DFT results

Q: What does PW91 give for aluminum substituting for silicon in sinoite (disilicon dinitride oxide) (on 1 of 12 sublattice sites) (remark: doubtful: it includes the strain energy of another functional's geometry)?
A: The substitution energy E_sub is 1.41 eV.

Task: estimate the MACE-MPA-0 (machine-learned potential) result for Pb substituting for Al in MoAlB MAB phase (space group Cmcm) (1 in 10).
Answer: substitution energy E_sub 3.15 eV

Task: estimate the GGA-PBEsol result for cadmium substituting for indium in InGaMgO₄ (space group R3m, no. 160) (on 1 of 4 sublattice sites).
Answer: substitution energy E_sub 2.96 eV

Q: What does PBE+D3(BJ) give for phosphorus substituting for selenium in Sb₄SeTe₅ (space group P2/m, no. 10) (on 1 of 4 sublattice sites) (remark: doubtful)?
A: The substitution energy E_sub is 1.01 eV.

Q: What does r2SCAN+D3(BJ) give for germanium substituting for gallium in In₃GaSe₃S (space group P3m1, no. 156) (on 1 of 4 sublattice sites)?
A: The substitution energy E_sub is 1.70 eV.

Q: What does GGA-PBEsol give for magnesium substituting for silver in Na₃AgIn₂ (space group Fd3̄m, no. 227) (on 1 of 4 sublattice sites)?
A: The substitution energy E_sub is 0.09 eV.

Q: What does SevenNet-0 (machine-learned potential) give for aluminum substituting for beryllium in CsCl-type BeCo (on 1 of 16 sublattice sites)?
A: The substitution energy E_sub is -0.33 eV.

Task: estimate the PBE+D3 result for phosphorus substituting for selenium in BiSbSeTe₂ (space group R3m, no. 160) (on 1 of 7 sublattice sites).
Answer: substitution energy E_sub 1.48 eV

Task: estimate the GGA-PBEsol result for Si substituting for Al (site 2 of 2) in InGaAl2O6 (space group R3) (1 in 8).
Answer: substitution energy E_sub 2.85 eV

Q: What does PET-MAD-S 1.6 (machine-learned potential) give for gallium substituting for silicon (site 1 of 2) in 4H-carborundum (space group P6₃mc, no. 186) (on 1 of 16 sublattice sites)?
A: The substitution energy E_sub is 1.93 eV.

Task: estimate the PBEsol+D3 result for mercury substituting for aluminum (site 3 of 3) in InAl₅Sb₆ (space group P2, no. 3) (on 1 of 10 sublattice sites) (remark: doubtful: it includes the strain energy of another functional's geometry).
Answer: substitution energy E_sub 0.82 eV

Task: estimate the rSCAN result for scandium substituting for niobium in Nb₂CP MAX phase (on 1 of 16 sublattice sites) (remark: doubtful: it includes the strain energy of another functional's geometry).
Answer: substitution energy E_sub -1.07 eV